Simulation summary

According to PBE+D3(BJ), an isolated sheet of β-InSe [P63/mmc, No. 194] (2-layer-thick film) has an E_vac − E_VBM of 5.66 eV.

At the r2SCAN level, the (001) surface of rock-salt TiC [Fm-3m] (8.6 Å film) shows a ⟨d_NN⟩ of 2.124 angstrom, a geometric slab thickness excluding atomic radii of 6.553 angstrom and a smallest interatomic separation of 2.086 angstrom.

According to PBEsol, the (001) surface plane of orthorhombic TaNb2Al9 intermetallic [Immm, No. 71] (17.2 Å thick layer) has a γ_surf of 2.14 J/m2.

At the SevenNet-0 (machine-learned potential) level, a neutral Hf vacancy (site 1 of 3) in monoclinic ordered Hf0.5Zr0.5N [Pm, No. 6] (24-atom supercell, elemental reference states) shows a ΔE_f of 2.97 eV.

According to AM05, trigonal ordered Mg0.25Cd0.75O [P3m1, No. 156] (remark: doubtful: the gap is so narrow that the bands may be inverted) has a hole effective mass (harmonic mean over directions) of 0.230 m_0.

According to LDA, a neutral Cd vacancy in CdTe (cadmium telluride) (supercell size: 32 atoms, chemical potential limit: Cd-rich) (remark: doubtful) has a ΔE_f of 2.14 eV.

At the PBEsol level, P replacing N in TiN (titanium nitride) (1/16 substitution) shows a D(E) averaged from about 0.4 eV below to about 0.4 eV above E_F of 0.419 states/eV per atom.

According to PET-OMAD-S (machine-learned potential), a neutral Si vacancy in trigonal Sn3Ge2Si [P3m1, No. 156] (24-atom supercell, elemental reference states) has a ΔE_f of -0.06 eV.

According to PBEsol, a thin (001)-oriented layer of HfC (hafnium carbide) (thickness ~12 Å, Nb replacing the outermost Hf atoms) has a D(E) averaged from about 0.2 eV below to about 0.2 eV above E_F of 0.168 states/eV per atom.

At the PET-OMat-S (machine-learned potential) level, a rhombohedral ordered Ga0.5Al0.5P(11-20) slab [R3m, No. 160] (9.6 Å thick layer) shows a γ_surf of 0.83 J/m2.

According to PET-MAD-S 1.6+D3(BJ) (machine-learned potential), a zincblende BeS(110) slab (10.3 Å thick layer) has a γ_surf of 0.89 J/m2.

At the PET-OMAD-S (machine-learned potential) level, monoclinic Zn4TeS2Se [Pm, No. 6] shows a cell volume per atom of 22.1 Å^3/atom.

According to PET-OMAD-S+D3(BJ) (machine-learned potential), a rhombohedral Al2CS(11-20) slab [R3m, No. 160] (6.9 Å thick layer) has a γ_surf of 1.58 J/m2.

At the r2SCAN level, tetragonal MnSn2 intermetallic [I4/mcm, No. 140] shows a D(E) averaged from about 0.2 eV below to about 0.2 eV above E_F of 0.456 states/eV per atom, a spin polarization P close to the Fermi level of -14.22 % and a largest on-site spin moment of 2.884 Bohr magnetons. When it is measured, the ordered moment is 2.33 μB (tetragonal, for Mn, 4.2 K).

According to PBE, the (110) surface of ZrSnS4 [Imma] (5.1 Å film) has a CBM depth below vacuum of 4.97 eV.

According to WC, the (11-20) surface of GaAlNP [P3m1] (5.3 Å film) has a CBM depth below vacuum of 4.37 eV.

At the MACE-MPA-0 (machine-learned potential) level, monoclinic YScAl4N6 (yttrium scandium aluminum nitride) [Cm, No. 8] shows a transverse acoustic velocity v_T in polycrystalline form of 4.862 km/s and a Debye temperature derived from elastic moduli of 742.4 K.

According to PBE, Zn replacing Al in 2H-AuAlO2 (1/8 substitution) has a calculated maximum gap around the Fermi energy of 0.732 eV and a calculated occupied-unoccupied gap of 0.000 eV.

According to PBE+D3(BJ), an isolated sheet of trigonal Ti3SnS8 (titanium tin sulfide) [P-3m1, No. 164] (2-layer-thick film) has a ⟨d_NN⟩ of 2.437 angstrom, an out-of-plane distance between the outermost atoms of 8.564 angstrom and an avg. interlayer spacing of 5.645 angstrom.

At the optB88-vdW level, the (110) surface plane of tetragonal NbAs (niobium arsenide) [I41md, No. 109] (7.3 Å thick layer) shows an electron work function of 4.26 eV.

At the PBE level, the neutral Cu interstitial in trigonal ordered ZnS0.5Se0.5 [P3m1, No. 156] (biaxial ε_∥ = +1% on (0001), 36 atoms/cell) (remark: doubtful) shows a maximum atomic displacement in the host lattice of 0.146 angstrom.

At the PET-OMat-S (machine-learned potential) level, MgZn3O4 [Pm-3m] shows a Debye temperature derived from elastic moduli of 536.5 K.

At the PET-OMAD-S (machine-learned potential) level, a CuPt-ordered GaAs0.5Sb0.5(11-20) slab (6.3 Å thick layer) shows a γ_surf of 0.54 J/m2.

According to PBEsol, the neutral C interstitial in fluorite-type Al2Cu (supercell size: 24 atoms, chemical potential limit: Al-rich) has a ΔE_f of 2.92 eV.